First-principles data

Within r²SCAN, an O atom (bonded to 2 In and 1 Ga; 2.73 Å from the defect) at interstitial H (charge -1; as H on metal; nearest metals In at 1.9 Å, In at 2.0 Å, Ga at 3.2 Å, Ga at 3.3 Å and Ga at 3.4 Å) in amorphous InGaZnO₄ (remark: not checked against measurements; a learned potential made the glass; usually not the lowest form at this charge; includes a lasting rearrangement of the glass; without the cell's charged background, about 0.2 eV higher per unit of positive charge; with the core hole its sign may differ) is found to have an O 1s BE shift (initial state only) vs. mean O BE of the defect-free film of 0.05 eV and an initial-state ΔBE(O 1s) vs. the same atom without the defect of -0.14 eV.
Within r²SCAN, an O atom (bonded to 2 In and 1 Zn; 3.47 Å from the defect) at an O vacancy holding one H (charge -1; as H on metal; the missing O was bonded to 2 In and 1 Zn; nearest metals In at 1.6 Å, In at 2.1 Å, In at 2.2 Å, Zn at 2.6 Å and Zn at 3.1 Å) in amorphous multicomponent oxide with In, Ga and Zn cations in a mole ratio of 3:1:1 (remark: not checked against measurements; a learned potential made the glass; it may ionize in a larger cell; metals trap two of the electrons, and in HSE06 such forms are almost never as stable as charge +1; without the cell's charged background, about 0.2 eV higher per unit of positive charge; with the core hole its sign may differ) is found to have an O 1s BE shift (initial state only) vs. mean O BE of the defect-free film of -0.27 eV and an initial-state ΔBE(O 1s) vs. the same atom without the defect of 0.17 eV.
An O atom (bonded to 2 In and 2 Zn; 3.89 Å from the defect) at interstitial H (charge +1; as a hydroxyl; nearest metals Zn at 2.5 Å, Ga at 2.5 Å, In at 2.6 Å, Ga at 2.7 Å and In at 2.8 Å) in amorphous In-Ga-Zn oxide (In:Ga:Zn = 2:1:1) was studied in r²SCAN (remark: not checked against measurements; a learned potential made the glass; without the cell's charged background, about 0.2 eV higher per unit of positive charge; with the core hole its sign may differ), where its O 1s BE shift (initial state only) vs. mean O BE of the defect-free film equals 0.15 eV and its initial-state ΔBE(O 1s) vs. the same atom without the defect equals 0.13 eV.